We ran PBEsol on cubic Cl3CsPb (+1% biaxial strain in the (001) plane, other dimensions held) and found that its energy relative to the unstrained cell is 1.207 meV/atom and its mean in-plane stress, positive in tension is 0.629 GPa. We ran r2SCAN on Ga4AlSb5 [Cm] and found that its electron effective mass is 0.03 m_e. When tetragonal HfSe4Zn2 [I-42m, tetragonal] is calculated with PBEsol, the calculated smallest direct gap is 1.702 eV. We ran PET-OMat-S (machine-learned potential) on monoclinic FeOSe [P2_1/c, monoclinic] and found that its lowest optical phonon at the zone centre (negative if imaginary) is 54.45 cm⁻¹.